amorphous 1:3:6 indium-gallium-zinc oxide, Ga atom (neighbours O at 1.81, 1.90 and 1.90 Å; nearest metal Ga at 2.93 Å; 2.23 Å from the defect) with the most spin in its sphere at an O vacancy holding one H (charge 0; as H on metal; the missing O was bonded to 1 Ga and 3 Zn; nearest metals Zn at 1.8 Å, Zn at 2.0 Å, Ga at 2.2 Å, Zn at 2.5 Å and Zn at 3.2 Å) by DFT-r2SCAN (remark: a learned potential made the glass; this form is never the stable one in HSE06) -> s-like net spin within the atom's PAW radius 0.113 electrons, p-orbital spin population in the atom's PAW sphere 0.094 electrons, n_d↑ − n_d↓ in the atom's PAW sphere 0.008 electrons
intermediate species in the vapor-phase ligand exchange of IrCl₃ with SiH₂Cl₂ producing IrHCl₂ and SiHCl₃, triplet, whose only reacting bonds are the old Ir-Cl and the new Ir-H by ωB97X-D3(BJ) -> entropy change from the isolated reactants at 298 K and 1 bar -167.3 J/(mol K), length of the extra iridium-silicon bond connecting the two reaction partners 2.40 Å, Mayer bond index of the additional Ir–Si bond joining the two reactants 0.72, total Hirshfeld charge of the reactant 1 fragment -0.06 e, net spin population (α − β) on the first reactant moiety 2.02